Calculated properties

crystal	symmetry	system	theory	remark	result
(11-20) LaRhGe surface	P6_3/mmc	6.4 Å slab	HSE06	doubtful: it includes the strain energy of another functional's geometry	surface energy σ 1.31 J/m2
(110) Fe4ZnGa surface	C2/m	10.5 Å slab	HISS	-	average DOS within approximately ±0.2 eV of the Fermi level 0.210 states/eV per atom; spin polarization around the Fermi energy 0.13 %